First-principles data

Zr3PdAl3Ge2 in No. 157, germanium-site silicon, 1 in 6; TM (remark: doubtful: it includes the strain energy of another functional's geometry); substitutional energy: -0.25 eV
Ta3Mo5 in No. 107, tantalum-site vanadium (next to 8 Mo and 6 Ta), 1 in 12; DFT-r2SCAN; substitutional energy: 0.26 eV
SbAs3Te6 in P21/m, Si substituting for Sb, 1 in 4; DFT (LDA) (remark: doubtful: it includes the strain energy of another functional's geometry); substitutional energy: 0.69 eV
Ru2GeSi in Fm-3m, Co substituting for Ru, 1 in 16; SevenNet-0 (machine-learned potential); substitutional energy: 0.44 eV
TiHfCN in Pmm2, Sn substituting for Ti (next to 2 C and 4 N), 1 in 8; DFT-HSE06; substitutional energy: 5.98 eV
Co2NiAg in No. 123, nickel-site palladium, 1 in 8; BEEF-vdW (remark: doubtful: it includes the strain energy of another functional's geometry); substitutional energy: -0.08 eV
Ag5Al6 in No. 12, aluminum-site cadmium (next to 2 Ag and 10 Al), 1 in 18; SG4 (remark: doubtful: it includes the strain energy of another functional's geometry); substitutional energy: 0.54 eV
ZB gallium arsenide, gallium-site copper, 1 in 16; r2SCAN+D3(BJ)-ATM; substitutional energy: 2.00 eV
Ta2Co2Al in No. 127, aluminum-site gallium, 1 in 6; SevenNet-l3i5 (machine-learned potential) (remark: doubtful: it relaxed to a cell whose proportions differ from the given one's by over 8%); substitutional energy: 0.33 eV
Ni6SnSe2 in No. 8, tin-site gallium, 1 in 4; DFT-HSE06; substitutional energy: -0.47 eV
Hf4InN3 in No. 194, nitrogen-site phosphorus (site 2 of 2), 1 in 18; r2SCAN+D3(BJ)-ATM; substitutional energy: 2.70 eV
hexagonal gallium telluride in No. 194, gallium-site palladium, 1 in 16; rVV10; substitutional energy: 0.94 eV
MgY2Al in P4/mmm, Ga substituting for Al, 1 in 8; SG4 (remark: doubtful: it includes the strain energy of another functional's geometry); substitutional energy: -0.35 eV
Ba3Zr2PbO9 in P-3m1, Sc substituting for Zr, 1 in 6; MACE-MPA-0 (machine-learned potential); substitutional energy: 1.55 eV
L12 AuCu3 in Pm-3m, Hf substituting for Au, 1 in 8; DFT-HSE06; substitutional energy: 0.57 eV
Ba2WAlO6 in No. 225, aluminum-site gallium, 1 in 4; DFT (LDA) (remark: doubtful: it includes the strain energy of another functional's geometry); substitutional energy: 3.32 eV
A15 Nb3Al in Pm-3n, Ta substituting for Nb, 1 in 24; DFT-PBEsol; substitutional energy: 0.08 eV
InGa4P4As in No. 8, gallium-site tin (site 3 of 4), 1 in 12; SOGGA11 (remark: doubtful: it includes the strain energy of another functional's geometry); substitutional energy: 1.28 eV
anti-Th3P4-type Y4Sb3, antimony-site silicon, 1 in 12; DFT-r2SCAN; substitutional energy: 0.84 eV
LaYGeSe in No. 160, germanium-site antimony, 1 in 7; PET-OMAD-S (machine-learned potential); substitutional energy: -0.68 eV
beryllium selenide (BeSe) in No. 129, selenium-site iodine, 1 in 16; r2SCAN+D4 (remark: doubtful: it includes the strain energy of another functional's geometry); substitutional energy: 3.15 eV
Ir in I4/mmm, Sc substituting for Ir, 1 in 36; DFT-r2SCAN; substitutional energy: -2.43 eV
La2BiO2 in No. 139, lanthanum-site sodium, 1 in 10; DFT-HSE06; substitutional energy: 3.96 eV
kesterite CZTS, zinc-site phosphorus, 1 in 4; DFT-r2SCAN; substitutional energy: 3.78 eV